We ran rev-vdW-DF2 on Al(C<sub>2</sub>H<sub>5</sub>)<sub>2</sub>Cl on Al/Rh-terminated RhAl(110) and found that its minimum adsorbate–surface Al–Rh distance is 2.50 Å, its shortest Al-Al bond length at the adsorbate/surface interface is 2.83 Å, its minimum adsorbate–surface C–Rh distance is 2.29 Å, its minimum adsorbate–surface Cl–Al distance is 2.49 Å, its length of the longest Al-C bond within the adsorbed species is 2.30 Å and its length of the C–C bond in the adsorbed state is 1.53 Å.